Computed values

r2SCAN+rVV10 predicts that the ligand transfer F* + SiF2Cl2 → Cl* + SiF3Cl, which hands Cl to a top Hf atom (originally bonded to 5 F and 3 O) on fluorinated (-111) surface of monoclinic HfO2 with 18.3 F atoms per nm² (lateral cell area of 1.31 nm²) (remark: other bonds change too; the product has a lower form; the starting site has a lower form; the surface is metastable, as it has a lower form) has a Cl-Hf distance of the newly formed bond in the product of 2.60 Å.